First-principles data

## chlorine substituting for oxygen in amorphous gallium zinc oxide with Ga:Zn = 2:1
HSE06 results
remark: a learned potential made the glass; not checked against measurements
standard deviation over sites of the Fermi level, counted upwards from the conduction band minimum, at which the ion takes two electrons and parts into a neutral O vacancy and a distant ion (charge +1): 0.37 eV

## O-site Cl dopant in low-density a-InGaZnO₄ (5.53 g/cc)
HISS results
remark: a learned potential made the glass; not checked against measurements; the sites that gave a value needn't be typical; some of the neutral vacancies are shallow in r2SCAN, and may ionise in a larger cell
standard deviation over sites of the Fermi level, counted upwards from the conduction band minimum, at which the ion takes two electrons and parts into a neutral O vacancy and a distant ion (charge +1): 0.19 eV

## chlorine substituting for oxygen in amorphous indium gallium zinc oxide (In:Ga:Zn = 1:1:2)
HSE06 (relaxed in HSE06) results
remark: a learned potential made the glass; not checked against measurements; the sites that gave a value needn't be typical
standard deviation over sites of the Fermi level, counted upwards from the conduction band minimum, at which the ion takes two electrons and parts into a neutral O vacancy and a distant ion (charge +1): 0.24 eV